Calculated properties

crystal & space group & case & functional & result \\
\hline
ThSiSe & I4/mmm & neutral missing Se atom (v_Se), 30-atom cell & HISS & electronic DOS in a window of about ±0.4 eV centered on the Fermi energy 0.195 states/eV per atom \\
ScPoBr & Pmmn & two-dimensional (2D) nanosheet, 2 layers & rVV10 & CBM depth below vacuum 4.62 eV \\
ordered Cd0.75Hg0.25Se & Pmc21 & (010)-oriented surface, 14.9 Å film & DFT-PBEsol & CBM depth below vacuum 4.86 eV \\
BaAu2Ga2 & I4/mmm & Ag incorporated on the Au sublattice (Ag_Au), 1 in 10 & DFT-PBEsol & substitution energy 0.78 eV \\